Crystal & System & Method & Remark & ²H QCC (C_Q) [MHz] & Electric field gradient asymmetry parameter \\
\hline
a-In–Ga–Zn–O with cation ratio In:Ga:Zn = 1:1:4 & H atom (neighbours Ga at 1.65 Å (which has 3 O), Zn at 1.81 Å (3 O); nearest O at 2.81 and 2.81 Å) at an O vacancy holding one H (charge +1; as H on metal; the missing O was bonded to 1 Ga and 2 Zn; nearest metals Ga at 1.8 Å, Zn at 2.1 Å, Zn at 2.8 Å, Zn at 3.2 Å and Zn at 3.3 Å) & DFT (r2SCAN) & such values missed their lab check, which had only other elements; a learned potential made the glass & 0.065 & 0.30 \\
a-InGaZnO4 obtained at a quenching rate of 3 K ps⁻¹ & H atom (of a hydroxyl; nearest O at 0.979 and 1.86 Å; its O has In at 2.14 Å (which has 5 O), In at 2.25 Å (5 O)) at interstitial H (charge +1; as a hydroxyl; nearest metals In at 2.6 Å, In at 2.6 Å, In at 2.6 Å, Zn at 2.7 Å and Zn at 3.0 Å) & LAK on r2SCAN geometries & such values missed their lab check, which had only other elements; a learned potential made the glass & 0.250 & 0.03 \\
amorphous Ga-Zn oxide (Ga:Zn = 1:1) & H atom (neighbours Ga at 1.64 Å (which has 2 O), Zn at 1.72 Å (3 O); nearest O at 2.44 and 2.52 Å) at an O vacancy holding one H (charge -1; as H on metal; the missing O was bonded to 2 Ga and 1 Zn; nearest metals Ga at 1.2 Å, Ga at 1.8 Å, Zn at 2.1 Å, Ga at 3.4 Å and Ga at 3.7 Å) & LAK on r2SCAN geometries & such values missed their lab check, which had only other elements; a learned potential made the glass; metals trap two of the electrons & 0.081 & 0.27 \\
amorphous gallium zinc oxide with an atomic Ga:Zn ratio of 2:1 & H atom (neighbours Ga at 1.59 Å (which has 3 O), Zn at 1.92 Å (4 O); nearest O at 2.54 and 2.72 Å) at an O vacancy holding one H (charge +1; as H on metal; the missing O was bonded to 2 Ga and 1 Zn; nearest metals Ga at 1.7 Å, Zn at 2.0 Å, Ga at 2.5 Å, Zn at 2.9 Å and Ga at 3.1 Å) & DFT (r2SCAN) & such values missed their lab check, which had only other elements; a learned potential made the glass; includes a lasting rearrangement of the glass & 0.073 & 0.26 \\
a-In–Ga–Zn–O with cation ratio In:Ga:Zn = 2:1:3 & H atom (neighbours Zn at 1.75 Å (which has 3 O), In at 1.88 Å (4 O); nearest O at 2.90 and 2.90 Å) at interstitial H (charge -1; as H on metal; nearest metals Zn at 1.7 Å, In at 1.9 Å, Zn at 2.9 Å, Zn at 3.4 Å and Ga at 3.5 Å) & HSE06 on r2SCAN geometries & such values missed their lab check, which had only other elements; a learned potential made the glass; usually not the lowest form at this charge; includes a lasting rearrangement of the glass & 0.063 & 0.22 \\
a-In–Ga–Zn–O with cation ratio In:Ga:Zn = 4:1:1 & H atom (neighbours In at 1.85 Å (which has 5 O), In at 2.19 Å (5 O); nearest O at 2.61 and 2.73 Å) at an O vacancy holding one H (charge +1; as H on metal; the missing O was bonded to 3 In; nearest metals In at 2.1 Å, In at 2.3 Å, In at 2.5 Å, In at 3.1 Å and In at 3.2 Å) & DFT (r2SCAN) & such values missed their lab check, which had only other elements; a learned potential made the glass & 0.038 & 0.46 \\
amorphous gallium zinc oxide with an atomic Ga:Zn ratio of 5:1 & H atom (of a hydroxyl; nearest O at 1.019 and 1.48 Å; its O has Ga at 1.94 Å (which has 3 O), Ga at 2.03 Å (6 O), Zn at 2.10 Å (5 O)) at interstitial H (charge -1; as a hydroxyl; nearest metals Zn at 2.5 Å, Ga at 2.5 Å, Ga at 2.6 Å, Ga at 2.6 Å and Ga at 2.8 Å) & HSE06 on r2SCAN geometries & such values missed their lab check, which had only other elements; a learned potential made the glass; metals trap two of the electrons & 0.148 & 0.05 \\
amorphous indium zinc oxide with an atomic In:Zn ratio of 1:2 & H atom (neighbours In at 1.87 Å (which has 4 O), Zn at 1.91 Å (4 O); nearest O at 2.62 and 2.74 Å) at an O vacancy holding two H (charge +2; as one H on metal and a hydroxyl; the missing O was bonded to 2 In and 2 Zn; nearest metals In at 2.1 Å, Zn at 2.1 Å, Zn at 2.4 Å, In at 2.8 Å and Zn at 3.0 Å) & DFT (r2SCAN) & such values missed their lab check, which had only other elements; a learned potential made the glass & 0.048 & 0.12 \\
a-In–Ga–Zn–O with cation ratio In:Ga:Zn = 1:3:6 & H atom (neighbours Ga at 1.61 Å (which has 3 O), Zn at 1.76 Å (3 O); nearest O at 2.76 and 2.80 Å) at an O vacancy holding two H (charge 0; as two H on metals; the missing O was bonded to 1 Ga and 3 Zn; nearest metals Ga at 1.6 Å, Zn at 2.1 Å, Zn at 2.2 Å, Zn at 2.7 Å and Zn at 3.4 Å) & LAK on r2SCAN geometries & such values missed their lab check, which had only other elements; a learned potential made the glass & 0.078 & 0.30 \\
amorphous gallium zinc oxide with an atomic Ga:Zn ratio of 1:2 & H atom (of a hydroxyl; nearest O at 1.037 and 1.50 Å; its O has Ga at 1.88 Å (which has 4 O), Zn at 1.98 Å (4 O)) at interstitial H (charge +1; as a hydroxyl; nearest metals Ga at 2.3 Å, Zn at 2.4 Å, Ga at 2.4 Å, Ga at 2.6 Å and Zn at 2.7 Å) & LAK on r2SCAN geometries & such values missed their lab check, which had only other elements; a learned potential made the glass & 0.117 & 0.18 \\